First-principles data

When orthorhombic IrCu3Al8 (space group C222, orthorhombic) is calculated with MS2 (remark: doubtful: it includes the strain energy of another functional's geometry), the formation energy is -0.31 eV per atom.